* Ca2Pt2Ge (Fdd2, orthorhombic), neutral Ge-on-Pt antisite, 30-atom cell, from the pure elements: r2SCAN+D3(BJ)-ATM formation energy 1.46 eV